CH₃C(CH₂)O(ads) → CH₃CO(ads) + CH₂(ads) on Mo(110) by harmonic transition-state theory on r²SCAN+rVV10//rev-vdW-DF2 (remark: the same calculation in rev-vdW-DF2 missed its lab check on barriers) => log10 of the forward rate coefficient in s⁻¹ at 200 °C 6.1, log10 of the forward rate coefficient in s⁻¹ at 300 °C 7.3, log10 of the forward rate coefficient in s⁻¹ at 400 °C 8.2, log10 of the reverse rate constant in s⁻¹ at 300 °C, per site at unit coverages 2.3
titanium(IV) carbide (space group Fm3̄m), silicon diffusion via vacancies, replacing titanium, with a titanium-site vacancy as its partner by PBEsol on r²SCAN geometries (remark: not checked against measurements) => binding energy of the solute–vacancy pair (positive values mean binding) 0.82 eV